[DFT-r2SCAN] monoclinic Ag2Ga3 in C2/c: silver electric field gradient (Vzz) = -3.66 ×10²¹ V/m², Ag quadrupolar asymmetry parameter ηQ = 0.34
[DFT-HSE06] monoclinic Na2NdAcTe4 in P2/m (remark: 4f levels left out): computed Eg = 1.97 eV